Simulation summary

compound; space group; method; formation energy from the elements [eV/atom]
PtPdTe10; P-1; r²SCAN; -0.13